DFT results

Y3Ir2CuAl3 (P-62m) (on the lattice of Y3Ni2CuAl3) was studied in DFT (LDA), where its density of states within about 0.2 eV of the Fermi level equals 0.527 states/eV per atom.
ordered Nb₀.₅Ta₀.₅Mo₂ (Cmmm) (+1.5% shear, axes [100] and [001]) was studied in DFT-PBEsol, where its density of states within about 0.2 eV of the Fermi level equals 0.445 states/eV per atom, its energy relative to the unstrained cell equals 1.699 meV/atom and its shear stress equals 2.254 GPa.
Within DFT (LDA), CuAl2-type Ta2Ni (I4/mcm) is found to have a density of states within about 0.2 eV of the Fermi level of 0.993 states/eV per atom.
Within hybrid DFT (HSE06), Cd₄SnSe₅ (I4/mmm) (in the unit cell of Cd₄SnS₅) is found to have a density of states within about 0.2 eV of the Fermi level of 0.104 states/eV per atom.
Within rVV10, SiSTe (R3̄m) (under biaxial strain of -1.5% in the (0001) plane) is found to have a density of states within about 0.2 eV of the Fermi level of 0.437 states/eV per atom, an energy relative to the unstrained cell of 5.134 meV/atom and a mean in-plane stress, positive in tension of -2.449 GPa.
Mg₂In (P6̄2m) (in the unit cell of Mg₂Ge) was studied in DFT (r2SCAN), where its density of states within about 0.2 eV of the Fermi level equals 0.430 states/eV per atom.
Within OFR2, TiCoIrAl (Pmmm) (in the unit cell of TiCoNiAl) is found to have a density of states within about 0.2 eV of the Fermi level of 0.365 states/eV per atom, a mean Fermi velocity of 3.854 10⁵ m/s, a spin polarisation near the Fermi level of 74.80 % and a largest spin moment on one atom of 0.922 μB.
Cu₂VTeS₃ (Cm) was studied in HISS+SOC, where its density of states within about 0.2 eV of the Fermi level equals 0.403 states/eV per atom.
Ca4Zn (I4/m) (on the lattice of Sr4Zn) was studied in r2SCAN+SOC, where its density of states within about 0.2 eV of the Fermi level equals 0.916 states/eV per atom.
Within vdW-DF, Rh₃In (Pm3̄m) is found to have a density of states within about 0.2 eV of the Fermi level of 1.303 states/eV per atom and a mean Fermi velocity of 2.741 10⁵ m/s.
ordered In₀.₇₅Al₀.₂₅Bi (Pm) was studied in DFT-PBEsol, where its density of states within about 0.2 eV of the Fermi level equals 0.053 states/eV per atom.
Sr3CaLi2 (P4/mmm) (on the lattice of Sr3CaZn2) was studied in BEEF-vdW, where its density of states within about 0.2 eV of the Fermi level equals 1.081 states/eV per atom.